Compound  Space group  Case  Theory  Phonon thermal conductivity at 300 K in the direction of best heat conduction, from r2SCAN+U with van der Waals interactions [W m-1 K-1]  Directionally averaged isotopically pure lattice thermal conductivity κ_lat at 300 K from the Boltzmann transport equation with r²SCAN+U [W m-1 K-1]  Four-phonon contribution to the total scattering rate of heat-carrying phonons at 300 K (BTE, r2SCAN+U) [%]  Phonon mean free path at 50% cumulative lattice thermal conductivity at 300 K (BTE, r2SCAN+U) [nm]  Lattice thermal conductivity along the a axis at 300 K from the Boltzmann transport equation with r2SCAN+U [W m-1 K-1]  κ_lat,b (300 K, BTE, r²SCAN+U) [W m-1 K-1]  lab value
monoclinic V2O5  C2/m, No. 12  temperature: 300  r²SCAN+U+rVV10  7.9  4.74  18.0  16.0  5.42  7.86  V2O5 (Pmmn): thermal conductivity 4.4 W/(m K) (298 K)